Simulation summary

Q: What does r2SCAN give for As substituting for Si at the Σ9 (221)[1-10] symmetric tilt grain boundary in fluorite CoSi2 (most stable site, one solute atom per 1.27 nm²)?
A: The distance from the As solute to the nearest Co atom is 2.25 Å, the distance from the As solute to the nearest Si atom is 2.34 Å, the QTAIM charge of the As solute is -0.42 e and the Voronoi cell volume of the As solute is 15.1 Å³.

Q: What does r2SCAN give for As substituting for Si at the coincidence interface of Si-terminated CoSi2(111) with Ru(0001) (most stable site, one solute atom per 0.86 nm², matched at 7:13 surface cells, rotated by 5.2°, Ru strained by 2% and 2%) (remark: an idealized interface, with no sites tried inside the Ru)?
A: The distance from the As solute to the nearest Co atom is 2.31 Å, the distance from the As solute to the nearest Ru atom is 2.47 Å, the distance from the As solute to the nearest Si atom is 2.80 Å, the QTAIM charge of the As solute is -0.13 e and the Voronoi cell volume of the As solute is 13.6 Å³.